Within ωB97M-V//ωB97X-D3(BJ), the gas-phase dissociative ionization e⁻ + WCl5(NEtMe) → WCl4(NEtMe)⁺ + Cl + 2 e⁻ (remark: not checked against measurements) is found to have a thermochemical reaction threshold ΔE(0 K) of 9.88 eV.
Within rev-vdW-DF2, the reaction C2* → 2 C* on Si-terminated tetragonal WSi2(112) (remark: the surface itself rearranges) is found to have a C–C separation in the transition state of the bond undergoing scission of 2.17 Å, an abs(ν$_{imag}$) at the TS, rigid slab of 346 cm-1, a net QTAIM charge on the adsorbate in the transition state of -3.01 e and a ZPE correction to E$_{a}$,fwd of -0.05 eV.
the wet-chemical oxidation of silicon by an aqueous HF/H$_{2}$O$_{2}$ mixture as modeled at the Si-Si bond of the Si(SiH$_{3}$)$_{2}$(OH)-SiH$_{3}$ cluster (1 mol dm⁻³ preassociated etchant, 3 further water molecules treated explicitly, oxidation in one elementary step) was studied in ωB97M-V/SMD//B3LYP-D4 (remark: this method missed its lab check), where its E$_{el}$(reactant complex) − E$_{el}$(separated reactants) equals -29.0 kJ/mol, its electronic energy of the transition state relative to the separated reactants (2 Si-O bonds form, Si-Si breaks, O-O breaks and 3 H transfers) equals 45.1 kJ/mol and its electronic energy of the exit-channel complex relative to the separated-reactant asymptote equals -561.3 kJ/mol.
Within r2SCAN+rVV10//rev-vdW-DF2, scission of surface-bound MoO(OH)Br$_{2}$ into surface-bound MoOBr$_{2}$ and OH on Mo(111) (remark: the same calculation in rev-vdW-DF2 missed its lab check) is found to have an activation energy from the adsorbed reactant of 0.35 eV.
Within ωB97M-V//PBE0-D3(BJ), the gas-phase reaction GaH2(hmds) → GaH + SiMe3(NHSiMe3) (hmds: bis(trimethylsilyl)amido) (remark: not checked against measurements) is found to have a Δ‡H at 298 K (one step) of 244.0 kJ/mol, a one-step activation free energy at 298 K and 1 bar of 243 kJ/mol, a one-step activation free energy at 500 K and 1 bar of 243 kJ/mol and a one-step activation free energy at 700 K and 1 bar of 245 kJ/mol.
An O atom (bonded to 2 In and 1 Zn; 3.50 Å from the defect) at an O vacancy holding two H (charge 0; as two H on metals; the missing O was bonded to 2 In and 2 Zn; nearest metals In at 1.9 Å, In at 2.2 Å, Zn at 2.3 Å, Zn at 2.3 Å and Ga at 3.4 Å) in low-density amorphous InGaZnO$_{4}$ (5.24 g/cm³) was studied in r2SCAN meta-GGA (remark: not checked against measurements; a learned potential made the glass; with the core hole its sign may differ), where its ΔE$_{B}$(O 1s, initial state) with respect to the pristine-film O average equals -0.45 eV and its initial-state O 1s core-level binding energy shift relative to the same atom in the defect-free structure equals 0.06 eV.
the CH$_{2}$C(C)CC(CH)CH$_{2}$ adsorbate on Ru(10$\bar{1}$5) was studied in rev-vdW-DF2, where its Bader net charge Q$_{ads}$ equals -1.31 e, its ΔWF on adsorption, 1.35 nm² per adsorbate equals -0.31 eV and its highest harmonic wavenumber of the adsorbate equals 3087 cm-1.
Within r2SCAN+rVV10 on rescaled rev-vdW-DF2 geometries, Mg in place of one Si atom 4.9 Å below the Ni/Si-terminated NiSi(111) surface (axes b < a < c) (remark: the same calculation in rev-vdW-DF2 missed its lab check on pure metals) is found to have a reaction energy ΔE for host + Mg(s) → Mg-substituted host + Si(s) of 0.70 eV.
Within RPBE ΔSCF on r2SCAN+rVV10 geometries, a Se atom (bonded to 2 Si) of gaseous bis(trimethylsilyl)selenium (Se(SiMe3)2) (in the isolated-molecule limit) (remark: its lab check passed, but lacked some of these elements; its calibration, in a metal, may not carry over) is found to have a Se 3d5/2 CEBE (vs. vacuum, calibrated to one measured line) of 59.68 eV.
Within PBE0-D3(BJ)//ωB97X-D3(BJ), the gas-phase dissociative ionization e⁻ + InCl2(NHtBu) → InCl2 + NHtBu⁺ (rearranged) + 2 e⁻ (remark: not checked against measurements) is found to have a thermochemical reaction threshold ΔE(0 K) of 7.52 eV.
A tungsten atom occupying an aluminum lattice site in tetragonal Al$_{3}$Zr (zirconium trialuminide) (space group I4/mmm) (Al 4e site, D0_23 structure) was studied in DFT (PBEsol) (remark: not checked against measurements), where its formation energy relative to the most stable W site in the extreme Al-rich limit, where a native defect has zero formation energy equals 2.37 eV, its formation energy relative to the most stable W site in the extreme Zr-rich limit, where a native defect has zero formation energy equals 0.00 eV and its formation energy relative to the most stable W site, at the midpoint of the chemical potential range equals 0.63 eV.
the gas-phase reaction VO(OiPr)3 + H2O → VO(OH)(OiPr)2 + iPrOH was studied in transition-state theory on CCSD(T)//PBE0-D3(BJ) (remark: not checked against measurements; the barrier from the reactants' complex may be much higher), where its log10 of the reaction frequency per molecule (s⁻¹) in 100 Pa of co-reactant at 200 °C equals -2.9, its log10 of the reaction frequency per molecule (s⁻¹) in 100 Pa of co-reactant at 300 °C equals -1.9 and its log10 of the reaction frequency per molecule (s⁻¹) in 100 Pa of co-reactant at 400 °C equals -1.2.